DFT (r2SCAN) run on MoZn2Al (P4/mmm) finished: 4d-projected electron count per Mo site in the occupied bands = 6.1, molybdenum 4d band centre (filled states only, Fermi level at zero) = -2.57 eV, 3d-projected electron count per Zn site in the occupied bands = 9.9, zinc 3d band centre (filled states only, Fermi level at zero) = -7.98 eV, 3p-projected electron count per Al site in the occupied bands = 2.7, aluminum 3p band centre (filled states only, Fermi level at zero) = -4.39 eV
DFT (r2SCAN) run on AuIrTe2 (R-3m) finished: electronic band gap at the r2SCAN level without SOC = 0.34 eV
DFT (r2SCAN) run on Ca2AuSi3 (Fmmm, #69) finished: interband part of Im ε(ω) at a photon energy of 0.5 eV = 18, interband part of Im ε(ω) at a photon energy of 0.75 eV = 31, interband part of Im ε(ω) at a photon energy of 1 eV = 14, interband part of Im ε(ω) at a photon energy of 1.25 eV = 9.0, interband part of Im ε(ω) at a photon energy of 1.5 eV = 7.4, interband part of Im ε(ω) at a photon energy of 2 eV = 11
DFT (r2SCAN) run on LaGa3Ge (Cmcm, #63) finished: width of the hyperbolic frequency range = 0.00 eV, interband ε2 averaged over 800–2500 nm = 41
r²SCAN+rVV10 run on BaP4Te2 (Pnma) finished: modulus of elasticity in shear = 21.1 GPa, Young's modulus E = 52.9 GPa, Poisson ratio = 0.25, D_calc = 4.49 g cm⁻³, bulk modulus under hydrostatic loading = 33.4 GPa, AU = 1.2
DFT (r2SCAN) run on MgCoNiAl (F-43m, #216) finished: interband part of Im ε(ω) at a photon energy of 0.5 eV = 40, interband part of Im ε(ω) at a photon energy of 0.75 eV = 24, interband part of Im ε(ω) at a photon energy of 1 eV = 23, interband part of Im ε(ω) at a photon energy of 1.25 eV = 29, interband part of Im ε(ω) at a photon energy of 1.5 eV = 28, interband part of Im ε(ω) at a photon energy of 2 eV = 16
DFT (r2SCAN) run on Ta3Mo8 (C2/m, #12) finished: volume-normalized absorption cross section of a small nanosphere in water (400–700 nm) = 10 μm²/μm³, volume-normalized absorption cross section of a small nanosphere in water (700–1350 nm) = 3.8 μm²/μm³
r²SCAN+U run on BiNi2BP2O10 (P21/m, #11) finished: mh at 6° to [100] = 7.5 mₑ, mh* (6° from c*) = 14 mₑ, hole effective mass along b = 15 mₑ
DFT (r2SCAN) run on Ba3Sr3In2Ga (P-62m) finished: net magnetic moment μ = 0.22 μB per atom
r²SCAN+U+rVV10 run on NaTl2TiCl6 (P-1, #2) finished: 6s-projected electron count per Tl site in the occupied bands = 2.0, occupied Tl 6s band centre relative to the VBM = -4.06 eV, 6p-projected electron count per Tl site in the occupied bands = 0.7, 3d-projected electron count per Ti site in the occupied bands = 2.4, occupied Ti 3d band centre relative to the VBM = -2.64 eV, 3p-projected electron count per Cl site in the occupied bands = 5.5
r²SCAN+rVV10 run on InSn2Bi (Fm-3m, #225) finished: interband part of Im ε(ω) at a photon energy of 3 eV = 8.0, interband part of Im ε(ω) at a photon energy of 5 eV = 2.4
DFT (r2SCAN) run on Hf2NiC (Cmcm, #63) finished: 5d-projected electron count per Hf site in the occupied bands = 2.9, hafnium 5d band centre (filled states only, Fermi level at zero) = -2.98 eV, 3d-projected electron count per Ni site in the occupied bands = 8.8, nickel 3d band centre (filled states only, Fermi level at zero) = -2.56 eV, 2p-projected electron count per C site in the occupied bands = 3.4, carbon 2p band centre (filled states only, Fermi level at zero) = -3.13 eV
DFT (r2SCAN) run on Tb2AuAl6Si4 (R-3m, #166) finished: CIE L* = 75, a* = 2, CIE b* = 2, C* (CIELAB color) = 3
r²SCAN+rVV10 run on SrSbS2F (P4/nmm, #129) finished: 5s-projected electron count per Sb site in the occupied bands = 1.9, occupied Sb 5s band centre relative to the VBM = -8.81 eV, 5p-projected electron count per Sb site in the occupied bands = 2.0, occupied Sb 5p band centre relative to the VBM = -3.92 eV, 3p-projected electron count per S site in the occupied bands = 4.8, occupied S 3p band centre relative to the VBM = -2.72 eV
DFT (r2SCAN) run on YRuIrB2 (I-4m2) finished: C11 = 350 GPa, C12 = 106 GPa, C13 = 43.9 GPa, C33 = 183 GPa, C44 = 48.3 GPa, C66 = 175 GPa
DFT (r2SCAN) run on Na4LiCuF8 (Cmmm, #65) finished: volume = 13.1 A^3/atom
DFT (r2SCAN) run on K2B4O5(OH)4 (Pbcn, #60) finished: electron effective mass me* along the b direction = 0.58 mₑ, electron effective mass along the a axis = 0.65 mₑ, electron effective mass me* along the c direction = 0.73 mₑ
DFT (r2SCAN) run on TiTa2Cr (P4/mmm, #123) finished: volume-normalized absorption cross section of a small nanosphere in water (400–700 nm) = 12 μm²/μm³, volume-normalized absorption cross section of a small nanosphere in water (700–1350 nm) = 5.7 μm²/μm³
r²SCAN+rVV10 run on Ba4RhAsI2 (P2/m, #10) finished: energy above the convex hull = 0.0 meV per atom, cohesive energy = 3.94 eV/atom, D_calc = 5.21 g cm⁻³, spin-orbit-corrected formation energy per atom = -1.349 eV/atom
r²SCAN+rVV10 shifted to the HSE06 gap run on HgInPSe (R3m, #160) finished: n(E ⊥ c) at 589 nm = 3.27, refractive index for 589 nm light polarised parallel to the c-axis = 3.47
DFT (r2SCAN) run on NiRuP (F-43m, #216) finished: Bader partial charge averaged over Ni sites = 0.19 e, Bader partial charge averaged over Ru sites = 0.02 e, Bader partial charge averaged over P sites = -0.21 e
hybrid DFT (HSE06) run on CsCr3O8 (Pnma, #62) finished: theoretical band-gap energy = 3.11 eV
r²SCAN+rVV10 run on Rb2CuMgCl5 (Cmc21, #36) finished: nearest-neighbour bond length d(Cu–Cl) = 2.21 Å, nearest-neighbour bond length d(Mg–Cl) = 2.42 Å, nearest-neighbour bond length d(Rb–Cl) = 3.15 Å
r²SCAN+rVV10 run on Mn2TiSe3 (Pm) finished: mean Bader atomic volume of manganese = 13.2 Å³, mean Bader atomic volume of titanium = 11.2 Å³, mean Bader atomic volume of selenium = 28.0 Å³